Simulation summary

Compound	Space group	Functional	Remark	Highest Γ-point phonon frequency [cm-1]
γ-Na2ZrF6	-	PBE0	without LO-TO splitting	580
GaV3O9	C2/m	r2SCAN+U	without LO-TO splitting	1070
HfSnO4	Cmmm	r2SCANh	without LO-TO splitting	792
double perovskite Ba2YSbO6	Fm-3m	HSE06	without LO-TO splitting	773
orthorhombic Sr2Si	-	HSEsol	without LO-TO splitting	238
wurtzite-derived Mg2SbN3	-	r2SCAN	without LO-TO splitting	741
La2Sn2O7	Fd-3m	HSE06	without LO-TO splitting	699
ZrSb12O20	I23	r2SCANh	without LO-TO splitting	692